Task: estimate the r2SCAN result for AgScGeS3 [Pnma].
Answer: hole eff. mass (c direction) 0.78 mₑ, m_h* along a 1.1 mₑ and hole mass along the b-axis 2.6 mₑ

Task: estimate the r2SCAN result for yttrium hydroxide (Y(OH)₃) [R3̄].
Answer: hole effective mass in the ab plane 7.1 mₑ and hole eff. mass (c direction) 6.1 mₑ

Q: What does r2SCAN+U give for MgMn₅Ti(PO₄)₆ [P1]?
A: The m_h* along [111̄] is 11 mₑ.

Task: estimate the r2SCAN+U result for K2CoF4 [C2/m].
Answer: hole mass along the b-axis 15 mₑ and m_h* along a 21 mₑ

Task: estimate the r2SCAN+U result for Ba₂MnB₆O₁₂ [R3̄].
Answer: hole effective mass in the ab plane 4.7 mₑ and hole eff. mass (c direction) 13 mₑ

Task: estimate the r2SCAN+U result for α-nickel pyrophosphate.
Answer: hole mass along the b-axis 4.9 mₑ, hole effective mass m_h* at 4° from [100] 6.5 mₑ and m_h* (4° from c*) 46 mₑ

Q: What does r2SCAN give for InWO₄F [C2/m]?
A: The hole mass along the b-axis is 3.4 mₑ, the effective mass of holes along c* is 6.6 mₑ and the m_h* along a is 8.4 mₑ.

Task: estimate the r2SCAN+rVV10 result for C₁₈H₁₂Cl₂N₂O₄ [P1̄].
Answer: hole effective mass m_h* at 2° from [100] 9.5 mₑ and hole mass m_h at 2 degrees from [011̄] 49 mₑ

Task: estimate the r2SCAN+rVV10 result for C7H11N3O2S [P-1].
Answer: hole mass m_h at 5 degrees from [11̄1] 1.6 mₑ and hole mass m_h at 20 degrees from [11̄1̄] 15 mₑ

Q: What does r2SCAN give for Ca₂AlF₇ [Pnma]?
A: The m_h* along a is 6.4 mₑ.

Task: estimate the r2SCAN+U result for NiGa₂TeO₆ [C2/c].
Answer: m* of holes at 14° from the normal to (100) 2.0 mₑ, hole mass along the b-axis 5.5 mₑ and hole effective mass at 14° from the c axis 8.4 mₑ

Task: estimate the r2SCAN+rVV10 result for Ca₄Sb₂S [I4̄2d].
Answer: hole effective mass in the ab plane 0.46 mₑ and hole eff. mass (c direction) 0.70 mₑ

Q: What does r2SCAN give for NaClF₄ [I4̄m2]?
A: The hole effective mass in the ab plane is 22 mₑ and the hole eff. mass (c direction) is 32 mₑ.

Task: estimate the r2SCAN+rVV10 result for NaLiPb₂Cl₆ [R3].
Answer: hole effective mass in the ab plane 2.4 mₑ and hole eff. mass (c direction) 6.3 mₑ

Q: What does r2SCAN give for Rb₂LiBO₃ [C2]?
A: The hole effective mass at 3° from the c axis is 5.7 mₑ.

Task: estimate the r2SCAN result for Li₅PaS₅ [C2/m].
Answer: m_h* (27° from c*) 0.75 mₑ, hole mass along the b-axis 0.78 mₑ and m_h* along [101̄] 4.5 mₑ